SevenNet-l3i5 (machine-learned potential) run on TaNi₂Cu (I4̄m2) finished: min. optical phonon freq. at Γ (imag. as negative) = 138.1 1/cm
r2SCAN+D3(BJ) run on Mg₂CdZnO₄ (I4̄2m) finished: min. optical phonon freq. at Γ (imag. as negative) = 130.4 1/cm, mean clamped-ion dielectric constant = 3.675, long-wavelength index of refraction (isotropic average) = 1.917
HISS+SOC run on HgMg₂S₂Se (R3m) finished: min. optical phonon freq. at Γ (imag. as negative) = 41.16 1/cm
hybrid DFT (HSE06) run on γ-cesium lead triiodide finished: min. optical phonon freq. at Γ (imag. as negative) = 14.72 1/cm
MACE-MPA-0 (machine-learned potential) run on V2Cr3 (I4/mmm), +1% biaxial strain in the (110) plane finished: min. optical phonon freq. at Γ (imag. as negative) = 133.4 1/cm
MACE-MPA-0 (machine-learned potential) run on TaRu₂Ag (I4̄m2) finished: min. optical phonon freq. at Γ (imag. as negative) = 73.42 1/cm
hybrid DFT (HSE06) run on Tl₂H₂I₃Br (Fmm2), (001)-plane biaxial strain: -0.5% finished: min. optical phonon freq. at Γ (imag. as negative) = 14.83 1/cm
DFT (r2SCAN) run on ordered Cd₀.₂₅Zn₀.₇₅S (Amm2), +1.6% (001) biaxial strain, out-of-plane dimension fixed finished: min. optical phonon freq. at Γ (imag. as negative) = 54.95 1/cm, mean clamped-ion dielectric constant = 5.481, long-wavelength index of refraction (isotropic average) = 2.341
DFT (r2SCAN) run on Hf₄Nb₄InSn (Cmmm) finished: min. optical phonon freq. at Γ (imag. as negative) = 70.95 1/cm
r2SCAN+D3(BJ)-ATM run on K₃LuBi₂O₈ (P3̄m1) finished: min. optical phonon freq. at Γ (imag. as negative) = -81.09 1/cm, mean clamped-ion dielectric constant = 3.806, long-wavelength index of refraction (isotropic average) = 1.951
hybrid DFT (HSE06) run on Nb₂PtAl₃ (Cmmm) finished: min. optical phonon freq. at Γ (imag. as negative) = 65.19 1/cm
DFT-PBEsol run on α-tungsten carbide, (112̄0)-plane biaxial strain: -1.5% finished: min. optical phonon freq. at Γ (imag. as negative) = 628.4 1/cm